Simulation summary

Task: estimate the DFT-PBEsol result for SnGeO4 in P2.
Answer: calculated band gap 2.1 eV

Q: What does PBE+D3(BJ) give for a free-standing 2D crystal of In2SeS in P63mc (3-layer stack) (remark: doubtful)?
A: The ionization potential is 6.0 eV.